LDA on r2SCAN+rVV10 geometries predicts that a t-ZrO2 (101) slab in vacuum (P42/nmc, 6 cation layers) (indexed on a 3.6 × 3.6 × 5.2 Å cell, bare, doped with 2 Ga for Zr and 1 O vacancy per 45 Å² cell, dopants in the outermost cation layer) (remark: not checked against measurements) has a solution energy (taking up β-Ga2O3 and giving off monoclinic ZrO2) of 0.437 eV per Ga and a change on doping in the vacuum-level step (face near the dopants minus far face) of 0.13 eV.